First-principles data

We ran DFT-PBEsol on Fe1 Ni3 Pd3 Pt1 [P-4m2] and found that its mean density of states in a window of roughly ±0.4 eV centred on EF is 1.227 states/eV per atom, its spin polarisation near the Fermi level is -45.85 % and its largest atomic spin magnetic moment is 3.146 μ_B.
We ran r2SCAN+SOC on Au1 Co1 La6 Rh2 [R3] and found that its mean density of states in a window of roughly ±0.4 eV centred on EF is 0.811 states/eV per atom.
When Ag4 Zr1 [C2/m] is calculated with DFT-HSE06, the mean density of states in a window of roughly ±0.4 eV centred on EF is 0.380 states/eV per atom.
When As2 Au1 F11 O1 [P1] (closely spaced dopants) is calculated with r2SCAN+D3(BJ), the mean density of states in a window of roughly ±0.4 eV centred on EF is 0.026 states/eV per atom and the pair association energy (negative favors association) is 0.620 eV.
When Ga-site Sn in Ga1 Mg1 [P-1] (on 1 of 16 sublattice sites) is calculated with DFT-HSE06, the mean density of states in a window of roughly ±0.4 eV centred on EF is 0.253 states/eV per atom.
When Hf1 Mo1 Si1 [P-62m] is calculated with DFT-PBEsol, the mean density of states in a window of roughly ±0.4 eV centred on EF is 0.856 states/eV per atom.
We ran DFT-HSE06 on O-site S (next to 2 Ta) in Ba2 Fe1 O6 Ta1 [P4/mmm] (on 1 of 24 sublattice sites) (remark: not the ground state) and found that its mean density of states in a window of roughly ±0.4 eV centred on EF is 0.000 states/eV per atom and its largest atomic spin magnetic moment is 4.075 μ_B.
When a neutral Cu-on-Sb antisite in Cu3SbTe4 [I-42m] (40-atom cell) is calculated with DFT-PBEsol, the mean density of states in a window of roughly ±0.4 eV centred on EF is 0.467 states/eV per atom.
When Mg-site Ag in Al4 Mg1 Sr1 [P-3m1] (on 1 of 9 sublattice sites) is calculated with DFT-r2SCAN (remark: doubtful), the mean density of states in a window of roughly ±0.4 eV centred on EF is 0.466 states/eV per atom.
We ran DFT-PBEsol on W substituting for Nb in a sheet of Nb3Br8 (1 in 9) (remark: doubtful: the average over energy may be far from the value at the Fermi level itself, and can even change the other way) and found that its mean density of states in a window of roughly ±0.4 eV centred on EF is 0.235 states/eV per atom.
When C4 Nb1 Ta2 V1 [I-4m2] is calculated with r2SCAN+SOC, the mean density of states in a window of roughly ±0.4 eV centred on EF is 0.439 states/eV per atom.
When a neutral Ru vacancy in RuPtNi2Al4 [P4mm] (32-atom cell) is calculated with HISS, the mean density of states in a window of roughly ±0.4 eV centred on EF is 0.285 states/eV per atom.
When Cd1 Cu2 Se2 Sn1 Te2 [Fmm2] is calculated with vdW-DF2 (remark: doubtful: the average over energy may be far from the value at the Fermi level itself, and can even change the other way), the mean density of states in a window of roughly ±0.4 eV centred on EF is 0.169 states/eV per atom.
When Al2 Ga1 Hf1 [Fmmm] is calculated with DFT-HSE06, the mean density of states in a window of roughly ±0.4 eV centred on EF is 0.240 states/eV per atom.
We ran DFT-PBEsol on neutral interstitial In in Co1 In1 Se3 Ti1 [P21/m] (calculated in a cell of 36 atoms) and found that its mean density of states in a window of roughly ±0.4 eV centred on EF is 0.514 states/eV per atom, its spin polarisation near the Fermi level is -25.75 %, its net μ_spin per cell is 6.494 μ_B and its largest atomic spin magnetic moment is 1.137 μ_B.
We ran DFT-PBEsol on ordered Hf0.25Zr0.75Zn2 [P3m1] and found that its mean density of states in a window of roughly ±0.4 eV centred on EF is 0.948 states/eV per atom.
When Au5AgSi [P4/mmm] is calculated with DFT-r2SCAN, the mean density of states in a window of roughly ±0.4 eV centred on EF is 0.286 states/eV per atom.
When Ru-site Sb in CsCl-type RuAl (on 1 of 16 sublattice sites) is calculated with DFT-HSE06, the mean density of states in a window of roughly ±0.4 eV centred on EF is 0.405 states/eV per atom.
We ran BEEF-vdW on Ca substituting for Y in YRu2CP [C2/c] (1 in 6) and found that its mean density of states in a window of roughly ±0.4 eV centred on EF is 0.396 states/eV per atom.
When a neutral Cu interstitial defect in As3 Ba2 Ta1 [Cmcm] (calculated in a cell of 24 atoms) is calculated with r2SCAN+D3(BJ)-ATM, the mean density of states in a window of roughly ±0.4 eV centred on EF is 0.238 states/eV per atom.
When a neutral Y vacancy in Al1 Cu1 Mg3 Pt1 Y3 [P3] (calculated in a cell of 27 atoms) is calculated with HSEsol, the mean density of states in a window of roughly ±0.4 eV centred on EF is 0.597 states/eV per atom.
When Fe2 Mg1 [Fd-3m] is calculated with DFT-HSE06, the mean density of states in a window of roughly ±0.4 eV centred on EF is 0.507 states/eV per atom, the spin polarisation near the Fermi level is -46.47 % and the largest atomic spin magnetic moment is 2.979 μ_B.
We ran DFT-r2SCAN on C1 Ge4 [R-3m] and found that its mean density of states in a window of roughly ±0.4 eV centred on EF is 0.083 states/eV per atom.
We ran r2SCAN+rVV10 on ordered Zr0.5Ti0.5TeSe [P2/m] and found that its mean density of states in a window of roughly ±0.4 eV centred on EF is 0.341 states/eV per atom.
We ran r2SCAN+SOC on a neutral Pb vacancy in Pb3 Te1 Zr5 [P63/mcm] (calculated in a cell of 36 atoms) and found that its mean density of states in a window of roughly ±0.4 eV centred on EF is 0.585 states/eV per atom.
We ran DFT-r2SCAN on Sn2 Sr1 Zn1 [P21/m] and found that its mean density of states in a window of roughly ±0.4 eV centred on EF is 0.230 states/eV per atom.
When A7 Sb is calculated with MS-B86bl (remark: doubtful: the k-mesh, or the interpolation on it, may be too coarse), the mean density of states in a window of roughly ±0.4 eV centred on EF is 0.161 states/eV per atom.
We ran rev-vdW-DF2 on a neutral Au-on-Zr antisite (13-fold site) in Zr6AuSn2 [P31m] (27-atom cell) and found that its mean density of states in a window of roughly ±0.4 eV centred on EF is 0.978 states/eV per atom.
When Sb-site Te (site 2 of 2) in Sb6 Sc1 Y5 [C2/m] (on 1 of 18 sublattice sites) is calculated with BLYP, the mean density of states in a window of roughly ±0.4 eV centred on EF is 0.186 states/eV per atom.
When Al3 Hf2 Ni1 [P63/mmc] is calculated with DFT (LDA), the mean density of states in a window of roughly ±0.4 eV centred on EF is 0.843 states/eV per atom.
We ran r2SCAN+rVV10 on Rh2 Si1 [Pnma] and found that its mean density of states in a window of roughly ±0.4 eV centred on EF is 0.626 states/eV per atom.
When a neutral Pd vacancy (site 3 of 4) in Al1 Mn2 Pd9 [P4/mmm] (calculated in a cell of 48 atoms) is calculated with DFT-r2SCAN, the mean density of states in a window of roughly ±0.4 eV centred on EF is 0.720 states/eV per atom, the spin polarisation near the Fermi level is -11.87 %, the net μ_spin per cell is 38.48 μ_B and the largest atomic spin magnetic moment is 4.268 μ_B.